Simulation summary

At the r2SCAN with hybrid band edges level, amorphous Al0.5Si0.5O0.39N0.91 on GaN (remark: a learned potential made the glass; this method failed a lab check: barrier for electrons) shows a CBO (insulator − the semiconductor) of 2.246 eV.
According to r2SCAN+rVV10, the I4mm BaSrTi$_{2}$O$_{6}$(100) [perovskite (110)]/Pnma YFeO$_{3}$(001) interface has an interfacial work of separation of 2.72 J/m^2, a shortest distance across the interface of 2.01 Å and an interface dipole of -0.19 eV.
At the r2SCAN+rVV10 level, the P6$_{3}$/mmc Ti(0001)/Fd$\bar{3}$m MgIn$_{2}$S$_{4}$(100) interface shows a shortest distance across the interface of 2.32 Å.
According to HSE06 + spin-orbit coupling, Al0.125Ga0.875N/Al0.25Ga0.75N on GaN(0001) has a CBO (second layer − the first layer) of 0.141 eV, a calculated bandgap of the first layer of 3.466 eV and a calculated bandgap of the second layer of 3.683 eV.